DFT results

Compound & System & Theory & Remark & Result \\
\hline
gaseous GeH(iPr) & name: hydrido(isopropyl)germanium & ωB97M-V//ωB97X-D3(BJ) & not checked against measurements & EA (adiabatic) 0.84 eV \\
gaseous Fe(CO)2(NO) & name: dicarbonyl(nitrosyl)iron & PBE0-D3(BJ)//ωB97X-D3(BJ) & not checked against measurements; a ground state's spin is unsure & EA (adiabatic) 1.83 eV \\
gaseous CF3CC & - & ωB97M-V//ωB97X-D3(BJ) & not checked against measurements & EA (adiabatic) 4.19 eV \\
gaseous Mo(O)H2 & name: dihydridooxomolybdenum & ωB97M-V//ωB97X-D3(BJ) & not checked against measurements; a ground state's spin is unsure & EA (adiabatic) 1.41 eV; vertical detachment energy of the anion 1.43 eV \\
gaseous SiEt2Cl2 & name: dichlorodiethylsilane & CCSD(T)//ωB97X-D3(BJ) & the ion is at best metastable & EA (adiabatic) -0.12 eV \\
gaseous Hf(EtCp)(NMe2)2 & name: bis(dimethylamido)(ethylcyclopentadienyl)hafnium & PBE0-D3(BJ)//ωB97X-D3(BJ) & not checked against measurements; more diffuse functions might bind the anion more & EA (adiabatic) 0.07 eV; vertical detachment energy of the anion 0.13 eV \\
gaseous NbBr2 & name: niobium dibromide & B2GP-PLYP-D3(BJ)//ωB97X-D3(BJ) & not checked against measurements; a ground state's spin is unsure & EA (adiabatic) 1.57 eV; vertical detachment energy of the anion 1.79 eV \\
gaseous CHCl=CHCl & name: (Z)-1,2-dichloroethylene & r²SCAN-D4//ωB97X-D3(BJ) & not checked against measurements & adiabatic electron affinity EA_ad (pronounced bond stretching in the anion) 0.32 eV; vertical detachment energy (VDE) of the highly stretched anion 2.72 eV \\
gaseous MoO2Cl(NH2) & name: amidochlorodioxomolybdenum & r²SCAN-D4//ωB97X-D3(BJ) & not checked against measurements; a structure keeps a stray imaginary mode & EA (adiabatic) 1.65 eV; vertical detachment energy of the anion 2.46 eV \\
gaseous GaMe2(nPr) & name: dimethyl(propyl)gallium & ωB97M-V//ωB97X-D3(BJ) & not checked against measurements; the ion is at best metastable & EA (adiabatic) -0.14 eV; vertical detachment energy of the anion 0.64 eV \\
gaseous PtI2 & name: platinum diiodide & CCSD(T)//ωB97X-D3(BJ) & not checked against measurements & EA (adiabatic) 3.59 eV \\
gaseous Co(PF3)2 & name: bis(trifluorophosphine)cobalt & PBE0-D3(BJ)//ωB97X-D3(BJ) & not checked against measurements; a ground state's spin is unsure & EA (adiabatic) 1.19 eV; vertical detachment energy of the anion 1.89 eV \\
gaseous Sn(Me-amd) & name: (N,N'-dimethylacetamidinato)tin & ωB97M-V//ωB97X-D3(BJ) & not checked against measurements; a ground state's spin is unsure & adiabatic electron affinity (anion optimises to a rearranged structure) 0.06 eV \\
gaseous Zn(StBu) & name: (tert-butanethiolato)zinc & ωB97M-V//ωB97X-D3(BJ) & not checked against measurements & EA (adiabatic) 1.69 eV \\
gaseous Zn(CH2Ph) & name: (benzyl)zinc & ωB97M-V//ωB97X-D3(BJ) & not checked against measurements & EA (adiabatic) 1.31 eV \\
gaseous In(NEtMe) & name: (ethylmethylamido)indium & ωB97M-V//ωB97X-D3(BJ) & not checked against measurements & EA (adiabatic) 0.09 eV \\
gaseous CoCl(OH2) & name: aquachlorocobalt & ωB97M-V//ωB97X-D3(BJ) & not checked against measurements; a ground state's spin is unsure & adiabatic electron affinity (AEA) with the anion as a loose complex of fragments 0.66 eV \\
gaseous Mo(dmae) & name: (2-dimethylaminoethoxo)molybdenum & ωB97M-V//ωB97X-D3(BJ) & not checked against measurements; a ground state's spin is unsure & adiabatic electron affinity (anion optimises to a rearranged structure) 0.50 eV; vertical detachment energy of the rearranged anion 0.89 eV \\
gaseous SiMe2(iPr) & name: isopropyldimethylsilicon & ωB97M-V//ωB97X-D3(BJ) & - & EA (adiabatic) 1.06 eV \\
gaseous GeMe3(acac) & name: (acetylacetonato)trimethylgermane & r²SCAN-D4//ωB97X-D3(BJ) & not checked against measurements; the ion is at best metastable & EA (adiabatic) 0.20 eV; vertical detachment energy of the anion 0.63 eV \\
gaseous CH3CHSSCH2CH3 & - & ωB97M-V//ωB97X-D3(BJ) & not checked against measurements & EA (adiabatic) 1.48 eV \\